First-principles data

We ran hybrid DFT (HSE06) on Ge3Cl8 [P21/c] and found that its mean electron mass is 1.20 m_e.
When ordered AlP0.2Sb0.8 [R3m, No. 160] is calculated with N12, the mean electron mass is 0.16 m_e.
When CsHg2TlTe2Se2 [C2, No. 5] is calculated with LAK, the mean electron mass is 0.31 m_e.
When an isolated sheet of zirconium disulphide (ZrS2) [R-3m, No. 166] (5 ML) is calculated with r2SCAN+D3(BJ), the mean electron mass is 0.51 m_e.
We ran DFT (r2SCAN) on ScAlGa2Nb4O16 [P1, No. 1] and found that its mean electron mass is 1.99 m_e.
We ran DFT (LDA) on HgAl2SnO6 [R-3, No. 148] and found that its mean electron mass is 0.33 m_e.
We ran DFT (PBEsol) on NaCa3Bi2H [Immm] and found that its mean electron mass is 0.54 m_e.
We ran r2SCAN+D3(BJ) on MgCu2GeSe4 [I-42m, No. 121] and found that its mean electron mass is 0.10 m_e.